Simulation summary

Task: estimate the rev-vdW-DF2 result for Ru(CO) adsorbed on Al-terminated RuAl(100) precovered with 16.7 O per nm² (periodic surface cell of 1.07 square nanometres) (remark: the surface itself rearranges; the layer rearranges into a lower form than its reference; the layer has a lower arrangement that the search missed).
Answer: minimum adsorbate–surface Ru–Al distance 2.48 Å, shortest bond from adsorbate Ru to surface Ru 3.01 Å, d(Ru–C) in the adsorbate 1.85 Å and d(C–O) in the adsorbate 1.16 Å